r2SCAN+rVV10 predicts that TlCa2Ba in I-4, tetragonal has a density of 4.43 g/cm³ and a cohesive energy of 2.54 eV/atom. r²SCAN gives ScMg2LaO5 in Cmcm, orthorhombic a density of 4.91 g/cm³, an energy above competing phases of 127 meV/atom and a cohesive energy of 6.17 eV/atom. r2SCAN+rVV10 gives CrYCl6 in R3, rhombohedral a density of 2.86 g/cm³ and a cohesive energy of 4.11 eV/atom. r²SCAN gives NaLaO2 in C2/m a density of 4.90 g/cm³, an energy above competing phases of 20 meV/atom and a cohesive energy of 5.54 eV/atom. r²SCAN predicts that beta-AlLiO2 has a density of 2.72 g/cm³, an energy above competing phases of 6 meV/atom and a cohesive energy of 5.68 eV/atom. In the lab, it shows a density of 2.685 g/cm³ (β, orthorhombic). r²SCAN gives OsMn2Li3O6 in C2/m, monoclinic a density of 5.99 g/cm³, an energy above competing phases of 189 meV/atom, a cohesive energy of 4.85 eV/atom and a states at Fermi level of 0.04 per eV per atom. r²SCAN predicts that RuCrP in Pnma, orthorhombic has a density of 7.63 g/cm³, an energy above competing phases of -143 meV/atom and a cohesive energy of 5.02 eV/atom. r2SCAN+U gives NbNiO3F in Cc, monoclinic a density of 5.29 g/cm³. r2SCAN+U+rVV10 predicts that MnCl3 in C2/c, monoclinic has a density of 3.11 g/cm³ and a states at Fermi level of 0.161 per eV per atom. r²SCAN predicts that Zn4CaSr2Ba in Pmmn, orthorhombic has a density of 4.00 g/cm³, an energy above competing phases of 33 meV/atom, a cohesive energy of 1.89 eV/atom and a states at Fermi level of 0.87 per eV per atom. GGA-PBE gives Ni2ZrAl in Fm-3m a density of 6.80 g/cm³, an energy above competing phases of -14 meV/atom, a cohesive energy of 5.40 eV/atom and a states at Fermi level of 0.84 per eV per atom. GGA-PBE gives CuAgF6 in R-3, rhombohedral a density of 4.19 g/cm³, an energy above competing phases of -12 meV/atom and a cohesive energy of 2.81 eV/atom. r²SCAN predicts that HfPt2Ge in P63/mmc, hexagonal has a density of 15.56 g/cm³, a cohesive energy of 6.29 eV/atom and a states at Fermi level of 0.68 per eV per atom. optB86b-vdW predicts that RhLiSe2 in P-3m1, trigonal has a density of 6.23 g/cm³ and an energy above competing phases of -10 meV/atom. r2SCAN+rVV10 gives CoKAs in P4/nmm, tetragonal a density of 3.79 g/cm³, an energy above competing phases of 82 meV/atom, a cohesive energy of 3.30 eV/atom and a states at Fermi level of 0.60 per eV per atom. r2SCAN+rVV10 gives CoTlS2 in R-3m, rhombohedral a density of 7.41 g/cm³, an energy above competing phases of 69 meV/atom, a cohesive energy of 3.80 eV/atom and a states at Fermi level of 0.39 per eV per atom. r2SCAN+U+rVV10 gives CrNb2O6 in P42/mnm a density of 5.55 g/cm³ and an energy above competing phases of 4 meV/atom. r²SCAN predicts that Ac2MgSiO6 in Cmc21 has a density of 6.74 g/cm³, an energy above competing phases of 118 meV/atom and a cohesive energy of 6.40 eV/atom. r2SCAN+U predicts that Fe2CuLi7O10 in C2/m, monoclinic has a density of 3.84 g/cm³ and an energy above competing phases of 17 meV/atom. r²SCAN predicts that Al2HgTe4 in I-4, tetragonal has a density of 5.51 g/cm³, an energy above competing phases of -24 meV/atom and a cohesive energy of 2.87 eV/atom. Experiment gives it a density of 5.81 g/cm³ (defect chalcopyrite (uncertain)). r2SCAN+rVV10 gives Ag3AsS4 in Pmn21 a density of 5.02 g/cm³, an energy above competing phases of 10 meV/atom and a cohesive energy of 3.24 eV/atom. r²SCAN gives BeKH3 in Immm, orthorhombic a density of 0.87 g/cm³, an energy above competing phases of 61 meV/atom and a cohesive energy of 2.59 eV/atom. r²SCAN predicts that CdCaSr2 in P4mm, tetragonal has a density of 3.29 g/cm³ and a cohesive energy of 1.85 eV/atom. GGA-PBE predicts that Sm2SiO4Te in P4/nbm has a density of 6.67 g/cm³ and an energy above competing phases of 143 meV/atom. In the lab, Sm2SiO4Te (monoclinic) shows a density of 6.5 g/cm³ (single crystal, 153 K, calculated from X-ray cell).